Calculated properties

r2SCAN run on cementite (Fe₃C) finished: self-consistent anisotropy field in r2SCAN = 0.4 T, self-consistent magnetic hardness κ in r2SCAN = 0.29, self-consistent bound on the energy product in r2SCAN = 500 kJ/m³, magnetisation μ0M in r2SCAN = 2.11 T